Computed values

Within HSEsol, MnGeN2 (P3m1) (remark: not the ground state) is found to have a highest spin magnetic moment among all atomic sites of 4.255 μB. In the lab, MnGeN2 (phase not stated) shows an ordered moment of 4.8 μB (for Mn, 4.2 K).
the Mg-Pd-Au compound MgPd6Au (P4/mmm) (+4.5% biaxial strain parallel to (110)) was studied in EAM (force field), where its volume equals 16.5 Å³ per atom.
Pb3ZrTi2O9 (lead zirconium titanium oxide) (Cmmm) (P = 5 GPa) was studied in r2SCAN, where its volume equals 12.6 Å³ per atom.
Within PBE, rock-salt CrN (Fm-3m) (remark: not the ground state) is found to have a net magnetization of 1.32 μB/atom.